* third intermediate in the aqueous cleavage of the Si-O bond of Si(OH)F2-OSiH3 (a cluster model of SiO2) by water (helped by H3PO4), 3 further explicit waters, etchant at 1 mol/L, associative path; at this point: adduct: B3LYP-D4/C-PCM d(Si–O) for the bond to the leaving group 1.916 Å
* loss of one H atom from adsorbed CH4 to the Ru(0001) surface, leaving CH3* and H*: rev-vdW-DF2 dTS(C-H), breaking bond 1.56 Å, TS imaginary mode frequency with a frozen slab (absolute value) 978 cm⁻¹, net Bader charge of the adsorbate at the transition state -0.15 e, ZPE correction to the forward barrier -0.14 eV
* the product complex of the gas-phase ligand exchange AlH(CH3)2 + BCl3 → AlH(CH3)Cl + BCl2CH3, singlet: ωB97X-D3(BJ) Al–C distance (bond broken in the reaction) 3.62 Å, aluminum-carbon bond order from Mayer analysis for the bond that the reaction breaks 0.00, B–Cl distance (bond broken in the reaction) 3.81 Å, boron-chlorine bond order from Mayer analysis for the bond that the reaction breaks 0.00, Al-Cl bond distance (bond that forms during the reaction) 2.09 Å, Mayer bond order for the aluminum–chlorine bond established in the course of the reaction 1.19
* a-HfO2/a-SiO2 stack, O atom (bonded to 1 Si at 1.62 Å and 2 Hf at 2.18 to 2.21 Å; 0.6 Å into the amorphous SiO2 from the interface) in a stack: HSE06 ΔSCF (remark: atoms' shifts narrowly missed their lab check; one small model of the interface; includes this model's interface dipole) O 1s CLS vs. mean BE inside a-HfO2 0.80 eV
* Te-doped Ge (Fd-3m, 3.4×10²⁰ cm⁻³, 0.781 at.% substitutional Te), periodic charge-neutral doping, pristine r2SCAN lattice constants, SOC not included, using the L-valley conduction band edge: r2SCAN meta-GGA (remark: not checked against measurements; its carriers are neither clearly free nor bound) dopant-induced shift of the lowest CBM sublevel -0.274 eV, unfolded spectral weight of the lowest component of the split conduction band minimum 15 %, energy shift on doping of the second-lowest component of the split conduction band minimum -0.031 eV, unfolding weight of the second CBM sublevel in order of increasing energy 74 %
* wurtzite AlN alloyed with Sc at 33.3% of the cation sites, zero external stress, single Al32Sc16N48 SQS cell, concerted ferroelectric switching via layered hexagonal geometry: r2SCAN meta-GGA (remark: the same calculation in r2SCAN+rVV10 missed its lab check; real films switch at far lower fields) forward intrinsic coercive field (maximum-slope estimate from the switching path) 13.5 MV/cm, Ec,int from the path's maximum slope, backward direction 13.5 MV/cm
* anatase TiO2, H_i–H_i, charge +2, C2h symmetry, local vibrational mode: the 3rd highest of 4, shared by the defect's H and H: r2SCAN meta-GGA E_kin(atom)/E_kin(mode) for the other of the two H atoms in the defect 0.46, KE(H)/KE(mode) for one of the defect's two H atoms 0.34, fraction of the mode's kinetic energy on an O atom 0.98 Å from the defect's H (larger fraction of 2 such atoms) 0.04, proportion of the vibrational mode's kinetic energy carried by an O neighbour 0.98 Å away from the H of the defect (lesser share of 2 such neighbours) 0.03, angle between the c axis and the displacement of the other of the two H atoms in the defect 87 degrees
* YAu2 [I4/mmm], r2SCAN-relaxed structure: HSE06 hybrid DFT average Fermi velocity 8.75 ×10⁵ m/s
* the gas-phase dissociative electron attachment e⁻ + SiEtCl2 → SiCl2 + C2H5⁻: B2GP-PLYP-D3(BJ)//ωB97X-D3(BJ) (remark: not checked against measurements) thermodynamic threshold (T = 0 K) 2.25 eV
* a free-standing (111) film of 5 cation layers cut from polar orthorhombic (Pca21) HfO2, polar axis c, with 1 × (O replaced by 2 F) on each face per 45 Å² cell: one-shot HSE06 on r2SCAN+rVV10 orbitals and geometries (remark: not checked against measurements; the k-mesh can miss a band edge) Eea relative to the bulk conduction-band edge (positively polarised face) 1.33 eV, electron affinity E_vac − EC (bulk EC, surface with negative bound polarization charge) 3.67 eV
* gaseous Cu(allyl), name: (allyl)copper: binary-encounter-Bethe (BEB) theory on Hartree-Fock orbitals with an ωB97M-V threshold (remark: not checked against measurements; Hartree-Fock's electronic state may differ from DFT's) Maxwellian EII rate coefficient at kT_e = 2 eV 6e-16 m³/s, Maxwellian EII rate coefficient at kT_e = 3 eV 3.4e-15 m³/s, Maxwellian EII rate coefficient at kT_e = 5 eV 1.7e-14 m³/s, Maxwellian EII rate coefficient at kT_e = 10 eV 7.6e-14 m³/s
* amorphous multicomponent oxide with In, Ga and Zn cations in a mole ratio of 2:1:1, In atom (neighbours O at 2.09, 2.13, 2.15, 2.60 and 2.61 Å; nearest metal Zn at 3.04 Å; 2.01 Å from the defect) with the most spin in its sphere at an O vacancy (charge +1; the missing O was bonded to 2 In and 2 Zn; nearest metals Zn at 1.8 Å, Zn at 1.9 Å, In at 2.0 Å, In at 2.4 Å and Ga at 3.7 Å): LAK on r2SCAN geometries (remark: not checked against measurements; a learned potential made the glass; it may ionize in a larger cell; the isotropic part lacks core polarization; this form is never the stable one in HSE06) ¹¹⁵In Fermi contact hyperfine coupling 1818 MHz, principal ¹¹⁵In hyperfine coupling constant of least magnitude 1774 MHz, intermediate-magnitude principal value of the ¹¹⁵In hyperfine tensor 1778 MHz, principal value of A(¹¹⁵In) with the largest magnitude 1902 MHz